Calculated properties

Ba2SiSe2S2 [P2_1/m] by r2SCAN+rVV10 => ΔE_hull 0.0 meV atom⁻¹, cohesive energy of the solid 4.81 eV atom⁻¹, volumetric mass density 4.39 g/cm³
wurtzite beryllium selenide by r2SCAN meta-GGA (remark: signs depend on the cell's orientation) => piezoelectric strain tensor component d15 2.2 pC/N, piezoelectric strain tensor component d31 0.9 pC/N, piezoelectric strain tensor component d33 -2.2 pC/N
Pr2Ta2O7Cl2 [C2/m] by r2SCAN meta-GGA => hole polaron coupling constant (Froehlich alpha) 4.49, stabilisation energy of the hole polaron 319 meV, effective LO phonon energy ħω_LO 67 meV
NiP [Pbca], holes by HSE06 with spin–orbit coupling => S at carrier concentration 1e+18 cm⁻³ and T = 300 K -2 uV/K, S at carrier concentration 1e+19 cm⁻³ and T = 300 K -2 uV/K, S at carrier concentration 1e+20 cm⁻³ and T = 300 K -2 uV/K, S at carrier concentration 1e+21 cm⁻³ and T = 300 K 0 uV/K
CdV2(P2O7)2 [P-1], at 300 K by r2SCAN+U => lattice contribution to the thermal conductivity 2.1 W m⁻¹ K⁻¹, lattice thermal conductivity κ_l in the absence of isotopic disorder 2.1 W m⁻¹ K⁻¹, κ_ph with boundary scattering for 100 nm grains 2.0 W m⁻¹ K⁻¹, phononic thermal diffusivity 0.94 mm²/s, isochoric volumetric heat capacity 2.24 MJ/(m³ K), anharmonic phonon linewidth as a percentage of phonon frequency (weighted by heat capacity) 3.1
C4H3AgN2O [P2_1/c] by r2SCAN+rVV10 => square root of the per-axis mean-square displacement (MSD) of Ag at 298 K 0.165 angstrom, square root of the per-axis mean-square displacement (MSD) of C at 298 K 0.131 angstrom, square root of the per-axis mean-square displacement (MSD) of O at 298 K 0.166 angstrom, square root of the per-axis mean-square displacement (MSD) of N at 298 K 0.131 angstrom, square root of the per-axis mean-square displacement (MSD) of H at 298 K 0.196 angstrom
α-Y2TiO5, at 300 K by r2SCAN meta-GGA => frequency below which phonons contribute 50% of κ_L 62 cm⁻¹, frequency below which phonons contribute 90% of κ_L 177 cm⁻¹
MgFeSiO4 [Pnma] by r2SCAN+U => ΔE_hull 0.0 meV atom⁻¹, volumetric mass density 3.81 g/cm³
MgPt3O6 [Cmmm], negative charge carriers (e⁻) by HSE06 with spin–orbit coupling => S at carrier concentration 1e+18 cm⁻³ and T = 600 K -761 uV/K, S at carrier concentration 1e+19 cm⁻³ and T = 600 K -563 uV/K, S at carrier concentration 1e+20 cm⁻³ and T = 600 K -366 uV/K, S at carrier concentration 1e+21 cm⁻³ and T = 600 K -182 uV/K
Na2ZnSiO4 [Pc] by r2SCAN meta-GGA => root-mean-square displacement of sodium atoms along a at 298 K 0.128 angstrom, rms displacement of Na along the b axis at 298 K 0.121 angstrom, rms thermal displacement of Na atoms parallel to c at 298 K 0.114 angstrom, root-mean-square displacement of zinc atoms along a at 298 K 0.092 angstrom, rms displacement of Zn along the b axis at 298 K 0.089 angstrom, rms thermal displacement of Zn atoms parallel to c at 298 K 0.088 angstrom
MgAs2O4 [P4_2/mbc] by r2SCAN meta-GGA => effective LO phonon energy ħω_LO 68 meV
HfTaMoO6 [P-31c], at 600 K by r2SCAN+U => cubic anharmonic force as a percentage of the harmonic force at classical thermal displacements 20, four-phonon scattering as a percentage of all scattering of heat-carrying phonons 9, off-diagonal contribution to lattice thermal conductivity in percent 11